formula	symmetry	functional	average interband ε₂ between 800 and 2500 nm
CrSiTi	P-62m, no. 189	r²SCAN	29
Hg3Tl6SeS2	C2/m	r²SCAN+rVV10	2.5